Simulation summary

When Mg15CdO16 in P4/mmm is calculated with the study of doping limits (r2SCAN, against HSE06's band edges), the p-type dopability limit above the valence band edge is -0.99 eV.

When TlReO4 in Pbcn is calculated with r2SCAN+rVV10, the total magnetic moment per atom is 0.00 μ_B/atom.

We ran DFT-r2SCAN on monoclinic LiMgFeCr2VO8 (001) in C2/m, No. 12 and found that its DFT-r2SCAN adsorption energy of atomic oxygen is 0.72 eV, its CO adsorption energy using the regularized-restored SCAN (r²SCAN) functional is -1.58 eV and its r2SCAN adsorption energy of O relative to that of CO is 2.30 eV.

We ran DFT-HSE06 on Ca2ZnO3 in Cmc21 and found that its calculated energy band gap is 4.08 eV.